Computed values

compound; space group; system; method; remark; result; expt.
Eu4ZrN4; R-3m; -; r2SCAN meta-GGA; -; "ρ_calc 7.84 g/cm3; energy relative to competing phases 34 meV per atom; crystal binding energy relative to isolated atoms 5.06 eV per atom; DOS at EF 0.54 per eV per atom"; -
Ag12Mo4O17; P2/m; -; r2SCAN+U; -; atomic volume 14.9 Å³/atom; -
As6Be5Sr3Zn; P31m; -; r2SCANh; -; net magnetic moment μ 0.00 Bohr magnetons per atom; -
BaMo4Na3O12; Im-3; -; r2SCAN meta-GGA; -; bulk modulus B 146 GPa; -
RbSn; I41/acd; -; the study of doping limits (r2SCAN, against HSE06's band edges); -; "p-type doping limit above the VBM -0.53 eV; EC − EF at the n-type doping limit -0.28 eV"; -
AlF31Mg3OZn12; Cm; -; r2SCAN+rVV10; -; E-modulus 106 GPa; -
LaO(01-15) surface; P-3m1; -; r2SCAN+rVV10; -; WF 2.56 eV; -
Na6Cd4(O2)(SO4)6; P3; -; r2SCAN meta-GGA; -; "ρ_calc 3.93 g/cm3; crystal binding energy relative to isolated atoms 4.11 eV per atom"; -
KC3ON4H; P21/c; -; HSE06 hybrid DFT; -; theoretical minimum direct band gap 3.93 eV; -
Hf2TiN; Immm; (103) surface; r2SCAN meta-GGA; -; WF 3.74 eV; -
Fe14GeMn(001) surface; Cmmm; -; RPBE; -; "E_ads(H) from RPBE -0.59 eV; DFT-RPBE CH3 adsorption energy 0.58 eV; RPBE adsorption energy difference ΔE_H − ΔE_CH3 -1.17 eV"; -
SiO2; Ia-3d; face: (1 1 0); r2SCAN meta-GGA; -; γ_(110) for the most stable termination 1.38 J m⁻²; -
Lu2Zr5O13; I-4m2; -; G0W0 with spin-orbit coupling; -; theoretical band-gap energy 4.61 eV; -
B6AsP5; P3m1; -; r2SCAN meta-GGA; -; "ρ_calc 3.40 g/cm3; energy relative to competing phases 30 meV per atom; crystal binding energy relative to isolated atoms 5.14 eV per atom"; -
Fe2Hg3Mn2Rh5; Pmm2; -; r2SCAN meta-GGA; the magnetic order is undecided; "maximum local magnetic moment 3.92 Bohr magnetons; magnetic polarization J 1.10 T; magnitude of the spin polarization at the Fermi level 41 %; lowest energy among non-FM spin configurations, referenced to FM 2 meV per magnetic atom"; -
CsNaLa2Th5Sb8; P3m1; -; r2SCAN+rVV10; -; "weighted surface energy of the Wulff shape 0.26 J m⁻²; percentage area of the main crystallographic form in the equilibrium habit 74 %; flatness of the equilibrium crystal habit 6.49; crystal elongation from the Wulff construction 1; sphericity Ψ of the equilibrium particle shape 0.52; ΔEf (5 nm particle) -0.955 eV per atom"; -
Ba2O6PbTi; Cm; -; r2SCAN meta-GGA; -; net magnetic moment μ 0.00 Bohr magnetons per atom; -
F4MoO; I4; -; r2SCAN+rVV10; -; "ρ_calc 3.94 g/cm3; energy relative to competing phases -36 meV per atom; crystal binding energy relative to isolated atoms 4.70 eV per atom"; -
AlB2-type B2Hf; -; -; r2SCAN meta-GGA; -; "ρ_calc 11.20 g/cm3; energy relative to competing phases -273 meV per atom; crystal binding energy relative to isolated atoms 7.34 eV per atom; DOS at EF 0.09 per eV per atom"; density 11.21 g/cm³, cohesive energy 7.24 eV per atom (hexagonal, atomization energy from thermochemical data at 298 K)
Pa2Te9Th; Pbcn; -; optB86b-vdW; -; "sliding energy barrier 0.38 meV Å⁻²; sliding energy barrier (higher value if there are two interlayer gaps) 0.38 meV Å⁻²"; -
Br2La3Si; I4/mmm; -; r2SCAN+rVV10; -; net magnetic moment μ 0.00 Bohr magnetons per atom; -
ordered InSe0.75S0.25(11-20) surface; P63mc; -; r2SCAN meta-GGA; -; adsorption energy of intact CH4 (r²SCAN) -0.16 eV; -
NiRuW2; Pmmn; -; revTPSS; -; heat of formation 0.01 eV per atom; -
InO5SbZn; Cmc21; -; r2SCAN meta-GGA; -; bulk modulus B 151 GPa; -
Hf6N9Y; R-3; -; r2SCANh; -; "theoretical Eg (with SOC) 2.56 eV; ρ_calc 9.64 g/cm3; energy relative to competing phases 53 meV per atom"; -
AlOSnTaTi5; Pmn21; -; r2SCAN meta-GGA; -; bulk modulus B 148 GPa; -
BiCaMoNaO6; P21; -; r2SCAN meta-GGA; -; bulk modulus B 37 GPa; -
Ca6KO17V4; R-3m; -; r2SCAN+U; the magnetic order is undecided; net magnetic moment μ 0.04 Bohr magnetons per atom; -
Bi2Cr12CsNb16Si6V9; P-6m2; -; r2SCAN meta-GGA; -; "specific surface energy of the easiest face in its most favourable termination 0.17 J m⁻²; Φ (lowest-energy face, lowest-energy termination) 1.66 eV"; -
B7ClCu16In8PbSe31; P1; -; r2SCANh; -; "ρ_calc 5.75 g/cm3; energy relative to competing phases 50 meV per atom"; -
Fe4O9Sb2(0001) surface; P321; -; r2SCAN+U; -; E_vac − E_VBM 5.55 eV; -
AlCuY; P-62m; -; r2SCAN meta-GGA; -; "net transport spin polarization along the majority-spin direction 0.00 %; smallest principal plasma frequency 3.51 eV; maximum directional plasma frequency ωp,max 4.39 eV; ρλ figure of merit 14.9 10⁻¹⁶ Ω m²; resistivity–mean free path product along the most favorable axis 11.7 10⁻¹⁶ Ω m²; ρ × λ (worst-case axis) 17.3 10⁻¹⁶ Ω m²"; -